Computed values

PBEsol run on Hg segregated at the Σ9 (221)[1-10] symmetric tilt grain boundary in fcc Al, 1 solute atom per 0.96 nm² (remark: the same calculation in r2SCAN missed its lab check) finished: ΔE_seg for the most stable segregation site, bulk Al substitutional reference (negative = attractive) = -0.35 eV